Simulation summary

HSE06 on r2SCAN geometries predicts that an In atom (neighbours O at 2.13, 2.13, 2.15, 2.15, 2.24 and 2.44 Å; nearest metal Zn at 3.02 Å; 4.35 Å from the defect) at an O vacancy holding one H (charge 0; as H on metal; the missing O was bonded to 1 In, 1 Ga and 1 Zn; nearest metals Ga at 1.9 Å, Zn at 2.0 Å, In at 2.1 Å, In at 3.2 Å and In at 3.2 Å) in amorphous oxide with a metal composition of In:Ga:Zn = 2:3:1 (remark: not checked against measurements; a learned potential made the glass; it may ionize in a larger cell; this method's Ga and In couplings were 30 to 70% too small in two measured radicals; the isotropic part lacks core polarization; this form is never the stable one in HSE06) has an isotropic ¹¹⁵In hyperfine coupling of 195 MHz, a principal ¹¹⁵In hyperfine value (smallest in size) of 193 MHz, a principal ¹¹⁵In hyperfine value (middle in size) of 194 MHz and a principal ¹¹⁵In hyperfine value (largest in size) of 196 MHz.
HSE06 on r2SCAN geometries predicts that an In atom (neighbours O at 2.01, 2.03, 2.05 and 2.12 Å; nearest metal In at 3.07 Å; 2.57 Å from the defect) at an O vacancy with one H 3.9 Å away (charge 0; as H on metal; the missing O was bonded to 1 In, 2 Ga and 1 Zn; the metals nearest to the vacant site are In at 2.0 Å, Zn at 2.3 Å, Zn at 2.4 Å, In at 2.6 Å and Zn at 3.5 Å) in amorphous InGaZnO4 of low density (5.24 g/cm³) (remark: not checked against measurements; a learned potential made the glass; it may ionize in a larger cell; this method's Ga and In couplings were 30 to 70% too small in two measured radicals; the isotropic part lacks core polarization; this form is never the stable one in HSE06) has an isotropic ¹¹⁵In hyperfine coupling of 436 MHz, a principal ¹¹⁵In hyperfine value (smallest in size) of 429 MHz, a principal ¹¹⁵In hyperfine value (middle in size) of 430 MHz and a principal ¹¹⁵In hyperfine value (largest in size) of 450 MHz.